{"formula": "monoclinic Mo2VSe6", "sg": "Cm, #8", "xc": "BEEF-vdW", "density of states within about 0.2 eV of the Fermi level [states/eV per atom]": 0.359, "spin polarisation near the Fermi level [%]": -11.90, "largest spin moment on one atom [μB]": 0.565}
{"formula": "PtCu6", "sg": "I4/mmm", "case": "(001) surface, 11.4 Å film", "xc": "DFT-PBEsol", "density of states within about 0.2 eV of the Fermi level [states/eV per atom]": 0.351}
{"formula": "tetragonal Ti2Ni", "sg": "I4/mmm, #139", "xc": "DFT (LDA)", "density of states within about 0.2 eV of the Fermi level [states/eV per atom]": 0.807, "mean Fermi velocity [10⁵ m/s]": 3.239}
{"formula": "Sc4InAl", "case": "(11-20) film, about 7 Å thick, with Ga for the outermost Al", "xc": "DFT-r2SCAN", "density of states within about 0.2 eV of the Fermi level [states/eV per atom]": 1.199}
{"formula": "tetragonal Y3PdCu2", "sg": "P4/mmm, #123", "case": "(1 1 0) surface, film thickness 4.9 Å", "xc": "r2SCAN+rVV10", "density of states within about 0.2 eV of the Fermi level [states/eV per atom]": 0.889}
{"formula": "Zr3TaSi2", "sg": "Fmm2", "case": "(110) surface, 4.5 Å film", "xc": "rMS-RPBEl", "density of states within about 0.2 eV of the Fermi level [states/eV per atom]": 0.908}
{"formula": "4H(a)-TaSe2", "case": "freestanding sheet, 3 ML", "xc": "GAM", "density of states within about 0.2 eV of the Fermi level [states/eV per atom]": 0.781}
{"formula": "Ca4Ga2Al", "sg": "R-3m", "case": "(10-11) surface, 8.7 Å film", "xc": "DFT-r2SCAN", "density of states within about 0.2 eV of the Fermi level [states/eV per atom]": 1.154}
{"formula": "hexagonal Mn2Ge", "sg": "P63/mmc, #194", "case": "(10-10) surface, film thickness 3.6 Å", "xc": "DFT (LDA)", "density of states within about 0.2 eV of the Fermi level [states/eV per atom]": 1.111, "spin polarisation near the Fermi level [%]": -51.62, "largest spin moment on one atom [μB]": 3.650}
{"formula": "TaIr5", "sg": "Cmmm", "case": "(100) surface, 7.7 Å film", "xc": "DFT-PBEsol", "density of states within about 0.2 eV of the Fermi level [states/eV per atom]": 1.121}
{"formula": "rhombohedral ZrPd4Al3", "sg": "R-3m, #166", "xc": "rev-vdW-DF2", "density of states within about 0.2 eV of the Fermi level [states/eV per atom]": 0.575}
{"formula": "trigonal Ti6In2N", "sg": "P-3m1, #164", "case": "(10-10) surface, film thickness 5.1 Å", "xc": "DFT-PBEsol", "density of states within about 0.2 eV of the Fermi level [states/eV per atom]": 1.741}